Simulation summary

According to HSE06, SrCeAlO4 [I4mm, no. 107] has a calculated Eg (direct) of 2.89 eV.